Calculated properties

With HISS, we obtain for V_O with 2 N substituting for 2 adjacent O, near the amorphous HfO<sub>2</sub>/amorphous InGa<sub>3</sub>Zn<sub>2</sub>O<sub>8</sub> interface (0.2 Å deep in a-HfO<sub>2</sub>, measured from interface 1) (remark: one site in one model; the glass itself may hold the carrier; includes a wider rearrangement of the stack; the defect moves or rebonds away from this site; the same calculation in HSE06 missed its lab check) a thermodynamic charge-state transition energy (+3/+2) measured from the valence band top of amorphous InGa<sub>3</sub>Zn<sub>2</sub>O<sub>8</sub> of 3.19 eV.

Calculations on V_O–S complex near the a-Al<sub>2</sub>O<sub>3</sub>/a-InGa<sub>3</sub>Zn<sub>2</sub>O<sub>8</sub> interface (0.3 Å deep in a-InGa<sub>3</sub>Zn<sub>2</sub>O<sub>8</sub>, measured from interface 1) with r2SCAN meta-GGA (remark: one site in one model; a metastable level in HSE06; the glass itself may hold the carrier; includes a wider rearrangement of the stack; the same calculation in HSE06 missed its lab check) yield a thermodynamic charge-state transition energy (+2/+1) measured from the valence band top of amorphous InGa<sub>3</sub>Zn<sub>2</sub>O<sub>8</sub> of 1.23 eV and a thermodynamic charge-state transition energy (+1/0) measured from the valence band top of amorphous InGa<sub>3</sub>Zn<sub>2</sub>O<sub>8</sub> of 0.14 eV.